PbSbAsO6 [P312] by PBE -> theoretical density 6.473 g cm⁻³, mean distance to the closest neighbouring atom 1.977 Å, a 5.186 Å, unit cell dimension c 5.505 Å, mean separation ⟨d⟩ between antimony and its 6 closest neighbors 2.017 Å, mean separation ⟨d⟩ between arsenic and its 6 closest neighbors 1.884 Å
ordered Sn₀.₅Si₂.₅N₄ [Pm] by LDA (remark: doubtful: it includes the strain energy of another functional's geometry) -> formation energy from the elements -1.2 eV per atom
ScGaN2 [P3m1], (11-20) surface, 8.5 Å film by SCAN -> calculated band gap 2.1 eV
Sn2S3Se [C2/m], sheet, 1 layer by PET-OMAD-S+D3(BJ) (machine-learned potential) -> formation energy from the elements -0.4 eV per atom
ordered Ga₀.₅Al₀.₅(100) surface [Cmmm], 14.2 Å thick film by PET-MAD-S 1.6 (machine-learned potential) -> specific surface energy 0.7 J/m^2
titanium niobium molybdenum carbide TiNb₃Mo₂C₃ [P3m1] by r2SCAN -> formation energy from the elements -0.5 eV per atom
ordered PtGe₀.₅Si₀.₅(010) surface [Pmc2₁], 18.2 Å thick film by PET-OMat-S (machine-learned potential) -> specific surface energy 1.5 J/m^2
magnesium cadmium zinc oxide MgCdZnO₃ [Cm], (010) facet, 10.0 Å thick film by r2SCAN+D3(BJ) -> E_vac − E_CBM 4.2 eV